Simulation summary

Compound  System  Theory  Remark  Result
amorphous In-Ga-Zn oxide (In:Ga:Zn = 1:3:2)  36 Ga atoms, defect-free, quenched sample 1  LAK on r2SCAN geometries  such values missed their lab check; a learned potential made the glass  overall mean magnitude of the ⁷¹Ga NMR quadrupolar coupling C_Q 16.8 MHz; ⁷¹Ga QCC C_Q (mean magnitude over the 28 atoms with oxygen coordination number 4) 17.2 MHz; ⁷¹Ga QCC C_Q (mean magnitude over the 7 atoms with oxygen coordination number 5) 15.0 MHz
amorphous oxide with a metal composition of In:Ga:Zn = 2:1:2  14 Ga atoms, quenched structure 4, no defects  r2SCAN  such values missed their lab check; a learned potential made the glass  overall mean magnitude of the ⁷¹Ga NMR quadrupolar coupling C_Q 15.8 MHz; ⁷¹Ga QCC C_Q (mean magnitude over the 10 atoms with oxygen coordination number 4) 15.7 MHz; ⁷¹Ga QCC C_Q (mean magnitude over the 3 atoms with oxygen coordination number 5) 16.7 MHz
amorphous oxide with a metal composition of In:Ga:Zn = 2:1:1  18 Ga atoms, quenched structure 6, no defects  r2SCAN  such values missed their lab check; a learned potential made the glass  overall mean magnitude of the ⁷¹Ga NMR quadrupolar coupling C_Q 17.0 MHz; ⁷¹Ga QCC C_Q (mean magnitude over the 13 atoms with oxygen coordination number 4) 17.5 MHz; ⁷¹Ga QCC C_Q (mean magnitude over the 5 atoms with oxygen coordination number 5) 15.6 MHz
a-GaZnO (Ga:Zn = 1:1)  36 Ga atoms, quenched structure 1, no defects  LAK on r2SCAN geometries  such values missed their lab check; a learned potential made the glass  overall mean magnitude of the ⁷¹Ga NMR quadrupolar coupling C_Q 15.8 MHz; ⁷¹Ga QCC C_Q (mean magnitude over the 30 atoms with oxygen coordination number 4) 15.9 MHz; ⁷¹Ga QCC C_Q (mean magnitude over the 6 atoms with oxygen coordination number 5) 15.3 MHz